{"formula": "Cs2AgI", "sg": "R3m", "xc": "WC", "remark": "doubtful: it includes the strain energy of another functional's geometry", "ΔH_f [eV/atom]": -0.7}
{"formula": "orthorhombic BaBiSe3", "sg": "Imma, no. 74", "xc": "hybrid DFT (HSE06)", "ΔH_f [eV/atom]": -0.9}
{"formula": "trigonal NaLiZnSe2", "sg": "P3m1, no. 156", "xc": "DFT (r2SCAN)", "ΔH_f [eV/atom]": -1.2}
{"formula": "tetragonal CaCu2Sn", "sg": "P4/mmm, no. 123", "xc": "hybrid DFT (HSE06)", "ΔH_f [eV/atom]": -0.1}